DFT results

HSE06 hybrid DFT predicts that the N_O–Ti_Zr complex in m-zirconia (charge +2, spin 1/2, on the O site with 3 Zr at a mean 2.09 Å, about C1 symmetry, nucleus: Zr with 7 O at 2.07 to 2.28 Å, 3.12 Å from the atom with the most spin) (remark: hardly checked against measurements for such a metal; the isotropic part is numerically unsure by about 3 MHz; the isotropic part lacks core polarization) has an isotropic hyperfine parameter a for zirconium-91 of -13.7 MHz.
DD-PBE0 on HSE06 geometries predicts that La on Zr's site next to N on O's site in HfZrO4 (Pc) (polar orthorhombic phase, Hf and Zr in alternate (001) planes, charge +1, spin 1/2, on the O site with 2 Hf and 2 Zr at a mean 2.19 Å, about C1 symmetry, nucleus: Zr with 6 O at 1.97 to 2.25 Å and 1 N at 2.17 Å, 2.17 Å from the atom with the most spin) (remark: the isotropic part is numerically unsure by about 3 MHz; the isotropic part lacks core polarization) has an isotropic hyperfine parameter a for zirconium-91 of 6.27 MHz.